1. CuAlSiSe4 (space group I-4), neutral Cu-on-Si antisite, 35-atom cell: HSE06 (remark: doubtful) net spin moment of the cell 3 μB